First-principles data

[DFT-HSE06] cubic gallium(III) phosphide, Nb atom occupying a Ga lattice site (Nb_Ga), ground-state configuration in each charge state (remark: the spin is unsure; not checked against measurements): lowest principal value of the defect elastic dipole, q = -1, Fermi energy at the valence-band maximum (expansion positive) = 2.7 eV, median eigenvalue of Pij for q = -1 and EF = Ev (positive = lattice expansion) = 2.7 eV, P1 in the -1 charge state for EF = Ev (elastic dipole principal values ordered P1 ≥ P2 ≥ P3, positive for dilatation of the crystal) = 4.9 eV
[DD-r2SCAN] α-quartz silicon dioxide, defect pair of a Ga atom occupying a Si lattice site and a S atom occupying an O lattice site (Ga_Si–S_O), ground-state configuration in each charge state (remark: depends on the cell's size; not checked against measurements): lowest principal value of the defect elastic dipole, q = +1, Fermi energy at the valence-band maximum (expansion positive) = -17.2 eV, median eigenvalue of Pij for q = +1 and EF = Ev (positive = lattice expansion) = 0.5 eV, P1 in the +1 charge state for EF = Ev (elastic dipole principal values ordered P1 ≥ P2 ≥ P3, positive for dilatation of the crystal) = 9.9 eV
[DFT-r2SCAN] β-gallium(III) oxide, defect pair of a Li atom occupying a Ga lattice site and a S atom occupying an O lattice site (Li_Ga–S_O), ground-state configuration in each charge state (remark: not checked against measurements): lowest eigenvalue of the elastic dipole tensor in charge state 0 (positive for lattice expansion) = 0.2 eV, intermediate eigenvalue of the elastic dipole tensor in charge state 0 (positive for lattice expansion) = 11.0 eV, largest principal value of the elastic dipole tensor in charge state 0 (positive for lattice expansion) = 13.3 eV
[DD-r2SCAN] boron nitride (BN) in #216, defect pair of a Be atom occupying a B lattice site and a C atom occupying a N lattice site (Be_B–C_N), ground-state configuration in each charge state (remark: not checked against measurements): lowest principal value of the defect elastic dipole, q = -1, Fermi energy at the valence-band maximum (expansion positive) = 8.0 eV, median eigenvalue of Pij for q = -1 and EF = Ev (positive = lattice expansion) = 14.6 eV, P1 in the -1 charge state for EF = Ev (elastic dipole principal values ordered P1 ≥ P2 ≥ P3, positive for dilatation of the crystal) = 14.6 eV
[DD-r2SCAN] monoclinic HfO2 in P21/c, S on O's site next to S on O's site, in its lowest form at each charge (remark: not checked against measurements): lowest principal value of the defect elastic dipole, q = +2, Fermi energy at the valence-band maximum (expansion positive) = 0.5 eV, median eigenvalue of Pij for q = +2 and EF = Ev (positive = lattice expansion) = 13.1 eV, P1 in the +2 charge state for EF = Ev (elastic dipole principal values ordered P1 ≥ P2 ≥ P3, positive for dilatation of the crystal) = 33.5 eV
[DFT-r2SCAN] 4H-silicon carbide in #186, defect pair of a Be atom occupying a Si lattice site and an O interstitial (Be_Si–Oᵢ), ground-state configuration in each charge state (remark: not checked against measurements): lowest eigenvalue of the elastic dipole tensor in charge state 0 (positive for lattice expansion) = -6.9 eV, intermediate eigenvalue of the elastic dipole tensor in charge state 0 (positive for lattice expansion) = 8.4 eV, largest principal value of the elastic dipole tensor in charge state 0 (positive for lattice expansion) = 19.9 eV
[DD-r2SCAN] cubic diamond (carbon), defect pair of an O substitutional and a lattice vacancy (O_C–V_C), ground-state configuration in each charge state: lowest eigenvalue of the elastic dipole tensor in charge state 0 (positive for lattice expansion) = -1.3 eV, intermediate eigenvalue of the elastic dipole tensor in charge state 0 (positive for lattice expansion) = -1.3 eV, largest principal value of the elastic dipole tensor in charge state 0 (positive for lattice expansion) = 6.8 eV
[DFT-r2SCAN] ZB indium(III) phosphide, defect pair of an O atom occupying a P lattice site and a Si atom occupying an In lattice site (O_P–Si_In), ground-state configuration in each charge state: lowest principal value of the defect elastic dipole, q = +2, Fermi energy at the valence-band maximum (expansion positive) = -10.7 eV, median eigenvalue of Pij for q = +2 and EF = Ev (positive = lattice expansion) = -3.4 eV, P1 in the +2 charge state for EF = Ev (elastic dipole principal values ordered P1 ≥ P2 ≥ P3, positive for dilatation of the crystal) = -1.5 eV
[DFT-r2SCAN] bixbyite indium(III) oxide in #206, defect pair of a N atom occupying an O lattice site and a Ti atom occupying an In lattice site (N_O–Ti_In), ground-state configuration in each charge state (remark: not checked against measurements): lowest eigenvalue of the elastic dipole tensor in charge state 0 (positive for lattice expansion) = -7.2 eV, intermediate eigenvalue of the elastic dipole tensor in charge state 0 (positive for lattice expansion) = -6.8 eV, largest principal value of the elastic dipole tensor in charge state 0 (positive for lattice expansion) = -6.2 eV
[DFT-r2SCAN] disilicon dinitride oxide (Si₂N₂O) in #36, vanadium atom occupying a Si lattice site, ground-state configuration in each charge state (remark: the supercell may bias an open shell's anisotropy; not checked against measurements): lowest principal value of the defect elastic dipole, q = -1, Fermi energy at the valence-band maximum (expansion positive) = 6.8 eV, median eigenvalue of Pij for q = -1 and EF = Ev (positive = lattice expansion) = 11.1 eV, P1 in the -1 charge state for EF = Ev (elastic dipole principal values ordered P1 ≥ P2 ≥ P3, positive for dilatation of the crystal) = 15.2 eV
[DFT-HSE06] wurtzite gallium(III) nitride in #186, defect pair of a Be atom occupying a Ga lattice site and a F interstitial (Be_Ga–Fᵢ), ground-state configuration in each charge state (remark: not checked against measurements): lowest eigenvalue of the elastic dipole tensor in charge state 0 (positive for lattice expansion) = -2.3 eV, intermediate eigenvalue of the elastic dipole tensor in charge state 0 (positive for lattice expansion) = -0.6 eV, largest principal value of the elastic dipole tensor in charge state 0 (positive for lattice expansion) = 14.5 eV
[DD-r2SCAN] corundum (aluminum oxide), defect pair of a La atom occupying an Al lattice site and a La atom occupying an Al lattice site (La_Al–La_Al), ground-state configuration in each charge state (remark: not checked against measurements): lowest eigenvalue of the elastic dipole tensor in charge state 0 (positive for lattice expansion) = 36.9 eV, intermediate eigenvalue of the elastic dipole tensor in charge state 0 (positive for lattice expansion) = 71.8 eV, largest principal value of the elastic dipole tensor in charge state 0 (positive for lattice expansion) = 75.6 eV
[DFT-r2SCAN] HfSiO4 in I41/amd, P on Si's site next to Si on Hf's site, in its lowest form at each charge (remark: the supercell may bias an open shell's anisotropy; not checked against measurements): lowest eigenvalue of the elastic dipole tensor in charge state 0 (positive for lattice expansion) = -7.6 eV, intermediate eigenvalue of the elastic dipole tensor in charge state 0 (positive for lattice expansion) = -2.5 eV, largest principal value of the elastic dipole tensor in charge state 0 (positive for lattice expansion) = 4.4 eV
[DFT-r2SCAN] diamond cubic silicon in #227, defect pair of a Zn substitutional and a Cr interstitial (Zn_Si–Crᵢ), ground-state configuration in each charge state: lowest principal value of the defect elastic dipole, q = -1, Fermi energy at the valence-band maximum (expansion positive) = 3.9 eV, median eigenvalue of Pij for q = -1 and EF = Ev (positive = lattice expansion) = 3.9 eV, P1 in the -1 charge state for EF = Ev (elastic dipole principal values ordered P1 ≥ P2 ≥ P3, positive for dilatation of the crystal) = 5.1 eV
[DFT-r2SCAN] wurtzite zinc(II) oxide in #186, defect pair of a Cd atom occupying a Zn lattice site and a Zn-site vacancy (Cd_Zn–V_Zn), in the lowest-lying minimum on its diffusion path (remark: a rival form or path lies close; not checked against measurements): lowest principal value of the defect elastic dipole, q = -2, Fermi energy at the valence-band maximum (expansion positive) = 3.8 eV, median eigenvalue of Pij for q = -2 and EF = Ev (positive = lattice expansion) = 6.5 eV, P1 in the -2 charge state for EF = Ev (elastic dipole principal values ordered P1 ≥ P2 ≥ P3, positive for dilatation of the crystal) = 7.4 eV
[DFT-HSE06] m-zirconium dioxide, defect pair of a Ti atom occupying a Zr lattice site and an O-site vacancy (Ti_Zr–V_O), ground-state configuration in each charge state (remark: the supercell may bias an open shell's anisotropy; not checked against measurements): lowest eigenvalue of the elastic dipole tensor in charge state 0 (positive for lattice expansion) = -8.2 eV, intermediate eigenvalue of the elastic dipole tensor in charge state 0 (positive for lattice expansion) = -5.1 eV, largest principal value of the elastic dipole tensor in charge state 0 (positive for lattice expansion) = -3.1 eV
[DD-r2SCAN] cubic BAs in F-43m, C on As's site next to a vacancy of B, in its lowest form at each charge (remark: not checked against measurements): lowest eigenvalue of the elastic dipole tensor in charge state 0 (positive for lattice expansion) = -15.2 eV, intermediate eigenvalue of the elastic dipole tensor in charge state 0 (positive for lattice expansion) = -15.2 eV, largest principal value of the elastic dipole tensor in charge state 0 (positive for lattice expansion) = -3.2 eV
[DFT-HSE06] zirconium orthosilicate (ZrSiO₄) in #141, defect pair of an Al atom occupying a Si lattice site and a F atom occupying an O lattice site (Al_Si–F_O), ground-state configuration in each charge state (remark: the supercell may bias an open shell's anisotropy; not checked against measurements): lowest principal value of the defect elastic dipole, q = +1, Fermi energy at the valence-band maximum (expansion positive) = 4.8 eV, median eigenvalue of Pij for q = +1 and EF = Ev (positive = lattice expansion) = 6.2 eV, P1 in the +1 charge state for EF = Ev (elastic dipole principal values ordered P1 ≥ P2 ≥ P3, positive for dilatation of the crystal) = 12.9 eV
[DFT-PBEsol] rock-salt ZrN in Fm-3m, Cu on Zr's site next to a vacancy of Zr, in the lowest form on its migration path (remark: not checked against measurements): lowest principal elastic dipole moment (positive sign: defect expands the lattice) = -2.4 eV, median of the three elastic dipole tensor eigenvalues (positive when the crystal tends to expand) = -1.8 eV, P1 (elastic dipole principal values ordered P1 ≥ P2 ≥ P3, positive for dilatation of the crystal) = -0.6 eV
[DFT-r2SCAN] zinc-blende ZnS in F-43m, Ag on Zn's site, in its lowest form at each charge (remark: not checked against measurements): lowest eigenvalue of the elastic dipole tensor in charge state 0 (positive for lattice expansion) = 0.9 eV, intermediate eigenvalue of the elastic dipole tensor in charge state 0 (positive for lattice expansion) = 4.2 eV, largest principal value of the elastic dipole tensor in charge state 0 (positive for lattice expansion) = 4.2 eV
[DFT-r2SCAN] beta-silicon nitride, defect pair of a C atom occupying a N lattice site and a Ge atom occupying a Si lattice site (C_N–Ge_Si), ground-state configuration in each charge state (remark: not checked against measurements): lowest principal value of the defect elastic dipole, q = -1, Fermi energy at the valence-band maximum (expansion positive) = 6.5 eV, median eigenvalue of Pij for q = -1 and EF = Ev (positive = lattice expansion) = 14.6 eV, P1 in the -1 charge state for EF = Ev (elastic dipole principal values ordered P1 ≥ P2 ≥ P3, positive for dilatation of the crystal) = 15.9 eV
[DFT-HSE06] cubic gallium(III) arsenide, defect pair of a C atom occupying an As lattice site and a Ga-on-As antisite defect (C_As–Ga_As), ground-state configuration in each charge state (remark: the spin is unsure): lowest principal value of the defect elastic dipole, q = +1, Fermi energy at the valence-band maximum (expansion positive) = -9.8 eV, median eigenvalue of Pij for q = +1 and EF = Ev (positive = lattice expansion) = -8.8 eV, P1 in the +1 charge state for EF = Ev (elastic dipole principal values ordered P1 ≥ P2 ≥ P3, positive for dilatation of the crystal) = -0.7 eV
[HSEsol] cuprite copper(I) oxide, defect pair of a Cl atom occupying an O lattice site and a N atom occupying an O lattice site (Cl_O–N_O), ground-state configuration in each charge state (remark: the supercell may bias an open shell's anisotropy; not checked against measurements): lowest principal value of the defect elastic dipole, q = +1, Fermi energy at the valence-band maximum (expansion positive) = 9.4 eV, median eigenvalue of Pij for q = +1 and EF = Ev (positive = lattice expansion) = 9.8 eV, P1 in the +1 charge state for EF = Ev (elastic dipole principal values ordered P1 ≥ P2 ≥ P3, positive for dilatation of the crystal) = 11.9 eV
[DFT-HSE06] α-beryllia, defect pair of a Cl atom occupying an O lattice site and an O-site vacancy (Cl_O–V_O), in the lowest-lying minimum on its diffusion path (remark: a rival form or path lies close; not checked against measurements): lowest principal value of the defect elastic dipole, q = +1, Fermi energy at the valence-band maximum (expansion positive) = 10.4 eV, median eigenvalue of Pij for q = +1 and EF = Ev (positive = lattice expansion) = 11.2 eV, P1 in the +1 charge state for EF = Ev (elastic dipole principal values ordered P1 ≥ P2 ≥ P3, positive for dilatation of the crystal) = 16.0 eV
[DFT-r2SCAN] cubic Sc2O3 in Ia-3, Zr on Sc's site next to interstitial H, in its lowest form at each charge (remark: the pair may not be bound; not checked against measurements): lowest principal value of the defect elastic dipole, q = -2, Fermi energy at the valence-band maximum (expansion positive) = 9.5 eV, median eigenvalue of Pij for q = -2 and EF = Ev (positive = lattice expansion) = 11.3 eV, P1 in the -2 charge state for EF = Ev (elastic dipole principal values ordered P1 ≥ P2 ≥ P3, positive for dilatation of the crystal) = 13.7 eV
[DFT-r2SCAN] CuAu-I ordered InGaAs2 in P-4m2, Y on Ga's site, an ordered alloy, in its lowest form at each charge (remark: not checked against measurements): lowest eigenvalue of the elastic dipole tensor in charge state 0 (positive for lattice expansion) = 6.9 eV, intermediate eigenvalue of the elastic dipole tensor in charge state 0 (positive for lattice expansion) = 9.2 eV, largest principal value of the elastic dipole tensor in charge state 0 (positive for lattice expansion) = 9.2 eV
[DFT-HSE06] cubic yttria, defect pair of a Ge atom occupying an Y lattice site and a Hf atom occupying an Y lattice site (Ge_Y–Hf_Y), ground-state configuration in each charge state (remark: the supercell may bias an open shell's anisotropy; not checked against measurements): lowest principal value of the defect elastic dipole, q = -1, Fermi energy at the valence-band maximum (expansion positive) = -5.4 eV, median eigenvalue of Pij for q = -1 and EF = Ev (positive = lattice expansion) = 3.1 eV, P1 in the -1 charge state for EF = Ev (elastic dipole principal values ordered P1 ≥ P2 ≥ P3, positive for dilatation of the crystal) = 4.8 eV
[RPBE] Ni in Fm-3m, Nb on Ni's site next to a vacancy of Ni, in the lowest form on its migration path (remark: this method missed its lab check): lowest principal elastic dipole moment (positive sign: defect expands the lattice) = -0.6 eV, median of the three elastic dipole tensor eigenvalues (positive when the crystal tends to expand) = 2.6 eV, P1 (elastic dipole principal values ordered P1 ≥ P2 ≥ P3, positive for dilatation of the crystal) = 3.5 eV
[DFT-r2SCAN] rutile germania in #136, defect pair of a Si atom occupying a Ge lattice site and an O-site vacancy (Si_Ge–V_O), ground-state configuration in each charge state (remark: not checked against measurements): lowest principal value of the defect elastic dipole, q = +2, Fermi energy at the valence-band maximum (expansion positive) = -10.4 eV, median eigenvalue of Pij for q = +2 and EF = Ev (positive = lattice expansion) = -3.0 eV, P1 in the +2 charge state for EF = Ev (elastic dipole principal values ordered P1 ≥ P2 ≥ P3, positive for dilatation of the crystal) = 9.4 eV
[DD-r2SCAN] wurtzite aluminum nitride in #186, defect pair of a Li atom occupying an Al lattice site and a Mg atom occupying an Al lattice site (Li_Al–Mg_Al), ground-state configuration in each charge state (remark: the pair may not be bound; not checked against measurements): lowest principal value of the defect elastic dipole, q = -2, Fermi energy at the valence-band maximum (expansion positive) = -5.4 eV, median eigenvalue of Pij for q = -2 and EF = Ev (positive = lattice expansion) = 22.6 eV, P1 in the -2 charge state for EF = Ev (elastic dipole principal values ordered P1 ≥ P2 ≥ P3, positive for dilatation of the crystal) = 22.8 eV